Calculated properties

When a neutral Ge atom on Ga's site in H-covered GaP(001)-2×2 (one H on each dimer, 1.18 nm² cell) is calculated with r²SCAN+rVV10 (remark: this method missed its lab check), the segregation energy from the tenth atomic layer to the second atomic layer (negative if favourable) is -0.46 eV, the segregation energy from the tenth atomic layer to the fourth atomic layer (negative if favourable) is -0.12 eV, the segregation energy from the tenth atomic layer to the sixth atomic layer (negative if favourable) is -0.04 eV and the segregation energy from the tenth atomic layer to the eighth atomic layer (negative if favourable) is -0.04 eV.